First-principles data

Compound; Case; Functional; Antimony–antimony distance [Å]
gaseous Sb2⁺; doublet, cation of: diantimony; ωB97X-D3(BJ); 2.502
gaseous Sb2⁻; doublet, anion of: diantimony; ωB97X-D3(BJ); 2.500